Task: estimate the GLLB-SC result for the calcium zirconium tin sulfide Ca2ZrSnS6 in P21/c, no. 14 (biaxially strained by +1.6% in the (001) plane).
Answer: m_e* 0.53 m_0

Q: What does vdW-DF3-opt2 give for urea phase IV (CH4N2O) (2 GPa)?
A: The m_e* is 1.74 m_0.

Task: estimate the PBEsol+D3 result for ordered Cd0.75Zn0.25Se in P-43m, no. 215 (lattice parameters set to Cd3ZnS4 values).
Answer: m_e* 0.08 m_0

Task: estimate the HSE06 result for CsRbCaFeH6 in P3m1, no. 156.
Answer: m_e* 0.57 m_0

Task: estimate the r²SCAN+rVV10 result for cubic double perovskite strontium aluminum niobate (biaxially strained by +2.25% in the (111) plane) (remark: doubtful: the result may have an error that comes from the set-up or the analysis).
Answer: m_e* 0.96 m_0

Q: What does r2SCAN give for the cesium barium phosphide CsBaP in P4/nmm, no. 129?
A: The m_e* is 0.34 m_0.

Q: What does rev-vdW-DF2 give for GeClI in Pnma, no. 62 (lattice parameters set to SnClI values)?
A: The m_e* is 0.47 m_0.

Q: What does TASK give for Al7P4As3 in R3m?
A: The m_e* is 0.33 m_0.

Task: estimate the PBEsol result for the lanthanum scandium aluminum oxide La2ScAlO6 in P-6m2, no. 187.
Answer: m_e* 0.57 m_0

Q: What does rSCAN give for Al2SSe2 in I41md?
A: The m_e* is 0.41 m_0.

Task: estimate the LDA result for C2HgN2S2 in C2/m, no. 12.
Answer: m_e* 0.80 m_0

Task: estimate the r²SCAN+rVV10 result for C3H3BrN2O3 in P21/m, no. 11.
Answer: m_e* 4.12 m_0

Task: estimate the LDA result for the beryllium mercury sulfide BeHg3S4 in P-43m, no. 215 (2 GPa).
Answer: m_e* 0.08 m_0

Q: What does r2SCAN give for zinc oxide (ZnO) (shear strain of +0.75% between the [11-20] and [1-100] directions)?
A: The m_e* is 0.19 m_0.
Experimentally, unstrained ZnO (hexagonal, P63mc) has an electron mass of 0.27 m_e (300 K).

Task: estimate the rev-vdW-DF2 result for CH2N4 in P1, no. 1.
Answer: m_e* 2.08 m_0

Q: What does PBEsol give for AgMgPS2O2 in C2, no. 5?
A: The m_e* is 0.35 m_0.

Q: What does GLLB-SC give for Mg4WTe3O16 in C2 (-3% biaxial strain in the (001) plane)?
A: The m_e* is 0.71 m_0.

Task: estimate the PBEsol result for the scandium indium tantalum oxide ScInTa2O8 in P2, no. 3.
Answer: m_e* 1.36 m_0

Q: What does r²SCAN+D3(BJ) give for C6H5N3OS in P21 (at 6 GPa) (remark: doubtful)?
A: The m_e* is 6.12 m_0.

Q: What does rev-vdW-DF2 give for hexagonal boron nitride (biaxially strained by -3% in the (0001) plane)?
A: The m_e* is 0.52 m_0.

Task: estimate the PBEsol result for LuZrNO2 in Imma, no. 74.
Answer: m_e* 0.32 m_0

Task: estimate the mBEEF result for ilmenite-type lithium niobate in R-3, no. 148 (under uniaxial strain of +2.25% in the [1-100] direction, other dimensions fixed) (remark: doubtful).
Answer: m_e* 2.32 m_0

Q: What does r2SCAN give for monoclinic Cu2SiS3 in Cc (+1.8% shear strain between [100] and [010])?
A: The m_e* is 0.27 m_0.

Task: estimate the HSE12s result for Ga2Al4P3Sb3 in P-4m2 (-2.4% biaxial strain in the (001) plane).
Answer: m_e* 0.27 m_0

Q: What does LDA give for a 2D form of Mo2S2SeTe (in-plane ε_xx = ε_yy = +1.6%)?
A: The m_e* is 0.51 m_0.

Task: estimate the mTASK result for Ga2Si2S5O in Cm, no. 8.
Answer: m_e* 0.54 m_0

Task: estimate the PBEsol result for Sr2SiH8 in C2/m.
Answer: m_e* 0.59 m_0

Q: What does MS2 give for Ca2HgO2I2 in C2/m, no. 12 (lattice parameters set to Ca2HgO2Br2 values)?
A: The m_e* is 0.49 m_0.

Task: estimate the r2SCAN result for In3Al2P3As2 in R3m, no. 160.
Answer: m_e* 0.10 m_0

Task: estimate the HSE06+D3(BJ) result for CH3SnNO in Pnma, no. 62.
Answer: m_e* 1.16 m_0

Task: estimate the PBEsol result for GaAl4AsSb4 in Imm2, no. 44 (3 GPa).
Answer: m_e* 0.12 m_0

Task: estimate the PBEsol result for the calcium palladium oxide CaPdO3 in P63/mmc, no. 194 (8 GPa).
Answer: m_e* 0.79 m_0